Task: estimate the hybrid DFT (HSE06) result for C2H9MnNO7P2 in #9.
Answer: theoretical energy gap 5.68 eV

Task: estimate the DFT (r2SCAN) result for Ag2Au8Sn in #12.
Answer: reflectivity for light of wavelength 450 nm 54 %, reflectivity for light of wavelength 550 nm 74 %, reflectivity for light of wavelength 633 nm 82 % and reflectivity for light of wavelength 650 nm 83 %